DFT (r2SCAN) gives Sr2UCu2S5 (#12) (under uniaxial strain of +3% in the [001] direction) a largest spin moment on one atom of 2.089 μB. HISS predicts that Cd2FeHgTe4 (#25) (under uniaxial strain of +0.75% in the [010] direction) has a largest spin moment on one atom of 3.690 μB, an energy relative to the unstrained cell of 0.283 meV/atom and a uniaxial stress, positive in tension of 0.355 GPa. hybrid DFT (HSE06) gives InCrBF6 (#1) (parallel magnetic moments) a largest spin moment on one atom of 3.676 μB. DFT (PBEsol) gives MoAlF6 (Fm-3m) a largest spin moment on one atom of 2.474 μB. hybrid DFT (HSE06) predicts that tetragonal gadolinium orthoniobate (+2.4% biaxial strain in (001), no Poisson relaxation) has a largest spin moment on one atom of 6.847 μB. r²SCAN+rVV10 predicts that Sr2MnBr6 (#148) (constrained to the Ca2MnBr6 lattice) has a largest spin moment on one atom of 4.492 μB. r²SCAN+rVV10 gives Ba2CuSi2O7 (#113) (under an applied pressure of 2 GPa) a largest spin moment on one atom of 0.700 μB. hybrid DFT (HSE06) gives CuB2GeO6 (#148) (constrained to the CdB2GeO6 lattice) a largest spin moment on one atom of 0.839 μB. hybrid DFT (HSE06) predicts that Mg2Mn2S3Se (#8) (under uniaxial strain of +1% in the [001] direction) has a largest spin moment on one atom of 4.474 μB, an energy relative to the unstrained cell of 0.474 meV/atom and a uniaxial stress, positive in tension of 0.668 GPa. r²SCAN+D3(BJ) predicts that C16H28CuN2O2 (#15) ((100) biaxial strain, ε = -1.5%) has a largest spin moment on one atom of 0.614 μB, an energy relative to the unstrained cell of 0.053 meV/atom and a mean in-plane stress, positive in tension of -0.153 GPa. PBEsol+U predicts that FeTaNbO6 (#8) (120° spin spiral) has a largest spin moment on one atom of 3.339 μB and an energy relative to the parallel start of 2.766 meV per Fe atom. DFT (PBEsol) gives Na6CrFeSi2C2O14 (Pm) (+0.75% shear strain between [010] and [100]) (remark: not the ground state) a largest spin moment on one atom of 3.848 μB, an energy relative to the unstrained cell of 0.064 meV/atom and a shear stress of 0.238 GPa.